According to r2SCAN meta-GGA, an O atom (bonded to 2 In and 1 Zn; 3.57 Å from the defect) at an O vacancy holding two H (charge +2; as one H on metal and a hydroxyl; the missing O was bonded to 1 In and 2 Ga; nearest metals Ga at 1.7 Å, In at 2.2 Å, Ga at 2.5 Å, Zn at 3.0 Å and Ga at 3.5 Å) in low-density amorphous InGaZnO₄ (5.53 g/cm³) (remark: not checked against measurements; a learned potential made the glass; without the cell's charged background, about 0.2 eV higher per unit of positive charge; with the core hole its sign may differ) has an initial-state O 1s core-level shift (CLS) from the mean O binding energy in the defect-free film of -0.17 eV and an initial-state ΔBE(O 1s) vs. the same atom without the defect of -0.01 eV.